{"compound": "silver niobium selenide (AgNbSe3)", "space_group": "Cmcm", "system": "anion: Se", "method": "r2SCAN+rVV10", "hydrolysis reaction energy ΔE for H2Se generation [eV per H₂O]": -0.11}